Computed values

r²SCAN run on SnP4 (P2_1/c) finished: real permittivity ε′ at 633 nm = 9.9, imaginary part of the dielectric function at 633 nm = 17
r2SCAN+U run on Ca2VF8 (C2/m) finished: magnetic moment per atom = 0.09 μB/atom
r²SCAN run on NiSbF (Pmmn) finished: EFG Vzz (Ni) = -1.95 ×10²¹ V/m², Ni quadrupolar asymmetry parameter ηQ = 0.91, magnitude of CQ(Ni) = 7.64 MHz, highest-frequency Ni NQR line = 4.32 MHz, EFG Vzz (Sb) = -27.8 ×10²¹ V/m², Sb quadrupolar asymmetry parameter ηQ = 0.97
r2SCAN+rVV10 run on K3PrY2Te6 (C2/m) finished: electron DOS effective mass = 1.4 m0, conduction-band effective DOS at 300 K = 4e+19 cm⁻³, splitting between the lowest and second-lowest conduction bands = 0.22 eV, hole mass = 0.55 m0, m*_DOS,h = 1.0 m0, effective density of states at the valence band edge at 300 K = 2.5e+19 cm⁻³
r²SCAN run on YIrZn11 (C2/m) finished: CIELAB lightness = 80, redness (a*) = 5, b* coordinate in CIELAB colour space = 4, colour coordinate C* (CIELAB) = 6
HSE run on Rb3Na2HgF9 (P-3m1) finished: calculated band-gap energy = 0.48 eV
r²SCAN run on Sr5Ir6O18 (Im-3) finished: wavelength of the dip in reflectivity = 740 nm, reflectivity at the dip wavelength = 7 %
r²SCAN run on CaGeSi (P2/m) finished: ωp = 1.85 eV, rms band velocity at the Fermi level = 4.23 ×10⁵ m/s, product of resistivity and mean free path = 69.6 ×10⁻¹⁶ Ω m², minimum plasma frequency = 1.59 eV, plasma frequency along the direction where it is highest = 2.24 eV, resistivity scaling figure of merit ρλ for the best axis = 56.4 ×10⁻¹⁶ Ω m²